DFT results

Crystal  Space group  Functional  Magnetization M [μB/atom]
Na2O4Te  Pbcn  r2SCAN  0.00